Formula  Symmetry  Case  Method  Remark  Result
α-Si3N4  -  -  PET-OMat-S (machine-learned potential)  -  lowest optical phonon at the zone centre (negative if imaginary) 147.5 cm⁻¹
monoclinic Sb4GaVO10  Cm  -0.8% isotropic strain within the (001) plane  DFT-PBE  doubtful  hole mass (harmonic mean over directions) 3.012 m_e